{"compound": "low-density a-InGaZnO4 (ρ = 5.24 g/cm³)", "system": "O atom (bonded to 2 In and 2 Zn at 2.00 to 2.26 Å), defect-free, melt-quenched sample 2", "method": "r²SCAN with semicore states", "remark": "such values missed their lab check; a learned potential made the glass", "quadrupole coupling C_Q of ¹⁷O [MHz]": -3.46}